Calculated properties

NbMo5Pt2 (space group P-4m2) by GAM (remark: doubtful: it includes the strain energy of another functional's geometry) -> E_mix (ref. Mo3Pt and Nb3Pt, both Pm-3n) 2.949 meV atom⁻¹
Nb5MoPt2 (space group P-4m2) by GAM (remark: doubtful: it includes the strain energy of another functional's geometry) -> E_mix (ref. Mo3Pt and Nb3Pt, both Pm-3n) 5.412 meV atom⁻¹
Nb3Mo3Pt2 (space group R32) by AM05 (remark: doubtful: it includes the strain energy of another functional's geometry) -> E_mix (ref. Mo3Pt and Nb3Pt, both Pm-3n) -8.123 meV atom⁻¹